Zr8Co3Ni (P422)
functional: PET-OMat-S (machine-learned potential)
compression modulus: 105 GPa

Na2BaSiS4 (I-42m)
functional: SCAN
electron band mass: 0.48 m_0

ZrWMo2Si8 (P4/mmm)
functional: r²SCAN
ΔE_f: -0.4 eV per atom

ordered GaP0.25As0.5Sb0.25 (I-4)
functional: r²SCAN
electron band mass: 0.07 m_0

TlAlPAs (Cc)
functional: r²SCAN
electron band mass: 0.07 m_0

Ca3Mg3Ge2O2 (Fmm2)
functional: PBEsol
cell volume per atom: 18 Å3/atom

AuSn2Bi (C2/m)
functional: r2SCAN+SOC
electronic DOS in a window of about ±0.4 eV centered on the Fermi energy: 0.449 states/eV per atom

PdO2 (R-3m), on the lattice of NiO2
functional: optPBE-vdW
wavenumber of the lowest-lying optical phonon at the Brillouin zone centre (negative if imaginary): 504.2 cm^-1

BaAlSnH (P3m1)
functional: LDA
cell volume per atom: 23 Å3/atom

Cu, -1% uniaxial strain along [001]
functional: PBEsol
phonon contribution to the basal-plane electrical resistivity at 300 K: 1.641 μΩ cm
c-axis electron-phonon resistivity at 300 K: 1.649 μΩ cm
electron-phonon coupling strength λ: 0.119
mean free path of electrons at 300 K: 41.11 nm
experimental value: unstrained Cu (Fm-3m): resistivity = 1.673 μΩ cm (293 K), electron–phonon coupling constant = 0.08 (femtosecond pump-probe reflectivity); unstrained Cu (fcc, Fm-3m): resistivity = 1.7 μΩ cm (298 K)

Ge9C (R3m)
functional: PET-OMAD-S (machine-learned potential)
cell volume per atom: 21 Å3/atom

FrCs3Br4 (Cmmm), -2.25% biaxial strain in the (010) plane, other dimensions held
functional: r²SCAN
E_strained − E_unstrained: 5.677 meV atom⁻¹
⟨σ_∥⟩ (tension positive): -0.875 GPa

Sr3La2O6 (I4/mmm)
functional: rVV10
remark: doubtful: it includes the strain energy of another functional's geometry
ΔE_f: -3.0 eV per atom

Pb3O4 (Pbam), -0.75% biaxial strain in the (100) plane
functional: HSE06
calculated E_g (direct): 2.608 eV

KHBr2 (I4/mcm)
functional: SevenNet-0 (machine-learned potential)
G_Hill: 3.77 GPa
Young's modulus (Voigt–Reuss–Hill average): 9.76 GPa
elastic tensor component C11: 16.53 GPa
elastic tensor component C12: 11.61 GPa
elastic tensor component C13: 2.22 GPa
elastic tensor component C33: 11.31 GPa

Cu2HgPbS4 (I-42m), at 4 GPa
functional: WC
electronic DOS in a window of about ±0.2 eV centered on the Fermi energy: 0.213 states/eV per atom